{"compound": "ferroelectric orthorhombic phase of HfO₂ with 25% Zr on cation sites, the dopants filling neighbouring cation layers perpendicular to [100] one after another", "system": "stress-free, Hf24Zr8O64 cell", "method": "r²SCAN", "remark": "not checked against measurements", "isotropic aggregate bulk modulus, (K_V + K_R)/2 [GPa]": 219, "Hill-averaged shear modulus [GPa]": 116}
{"compound": "vapor-phase SiH₂ insertion into a bond of Ti(CH₃)Cl₃ producing Ti(SiH₂CH₃)Cl₃", "method": "transition-state theory with Eckart tunneling on CCSD(T)//ωB97X-D3(BJ)", "remark": "the same calculation in ωB97M-V missed its lab check on rates; overstated, as the saddle lies below the reactants; may be far slower at low pressure; its basis overbinds saddles with such heavy atoms, so the barrier is probably too low", "log10 k_HPL at 100 °C (k in cm³/molecule/s)": -13.5, "log10 k_HPL at 200 °C (k in cm³/molecule/s)": -13.4, "log10 k_HPL at 300 °C (k in cm³/molecule/s)": -13.4, "log10 k_HPL at 400 °C (k in cm³/molecule/s)": -13.3}
{"compound": "step from cyclo[C(CHCH₃)CHCHCHCH]* and O* (initial state) to cyclo[C(CHCH₂)CHCHCHCH]* and OH* (final state) on the Rh(211) facet", "method": "r²SCAN+rVV10//rev-vdW-DF2", "remark": "the same calculation in rev-vdW-DF2 missed its lab check; the slab's lower magnetic state isn't used", "transition-state energy relative to the separately adsorbed reactants [eV]": 1.17}
{"compound": "gaseous Zr(iPr)Cl3", "system": "name: trichloro(isopropyl)zirconium", "method": "r²SCAN-D4//ωB97X-D3(BJ)", "remark": "not checked against measurements", "vertical IE [eV]": 8.95, "adiabatic ionization energy (AIE) [eV]": 8.21, "vertical electron affinity [eV]": 0.56, "AEA [eV]": 1.12, "vertical detachment energy (VDE) of the anion [eV]": 1.65}
{"compound": "OH-terminated α-cristobalite SiO₂(101) bearing 4.9 single Si–OH groups per square nanometer", "system": "C atom (in C13H17HfO4; bonded to 3 C and Hf) of the adsorbed product of the step O-Hf(MeCp)2(OMe)* + O3 → O-Hf(MeCp)(OMe)(MeCpO3)* (earlier: Hf(MeCp)2Me(OMe) binds at O-H and loses Me as CH4), coverage 0.61 per nm²", "method": "PBEsol ΔSCF on r²SCAN+rVV10 geometries", "remark": "not checked against measurements; the product may have lower forms", "core-level C 1s binding-energy shift (relative to C bonded to 3 C and Hf in gaseous Hf(MeCp)2Me(OMe)) [eV]": 0.52}
{"compound": "cubic diamond (carbon)", "system": "substitutional Cd (Cd_C), in its lowest form at each charge", "method": "r²SCAN", "relaxation volume in charge state 0 [Å^3]": 15.4, "rate of change of formation energy with (001) in-plane biaxial tensile strain at charge 0 [meV/%]": -772, "strain sensitivity of the defect formation energy under [110] uniaxial tensile stress, signed minimum over orientations (q = 0) [meV/%]": -403, "highest slope of formation energy vs. tensile strain among defect orientations, uniaxial stress along [110], charge 0 [meV/%]": -359}
{"compound": "Si(111) covered by 1 ML H (one per top Si atom)", "system": "etch step (*Si)3SiH + H2O(g) + H2O(g) → (*Si)2SiH(OH) + *SiH + H2O(g) (H2O breaking the Si-Si back bond, with a second H2O as the proton's relay), 1.15 nm² cell", "method": "ωB97M-V//r²SCAN+rVV10", "remark": "r2SCAN+rVV10 missed its lab check on barriers", "activation barrier relative to the adsorbed state [eV]": 2.53, "ΔE_TS (relative to the separated reactants) [eV]": 2.05, "backward barrier from the adsorbed product state [eV]": 2.35}
{"compound": "a Si dangling bond (backed by two Si and one O) near the interface of HfO2 on Si(001)", "system": "0.4 Å into the Si from interface 1, the upper (001) face of Si against HfO2, total charge +1, reaction: Si-H + H on an anion → bare Si + H2", "method": "r²SCAN", "remark": "one path at one site in one model; the end was held apart, and is no minimum; the same calculation in HSE06 missed its lab check", "FS energy vs. bare neutral DB, H₂(g) and a hole at the Si VB edge [eV]": 0.07}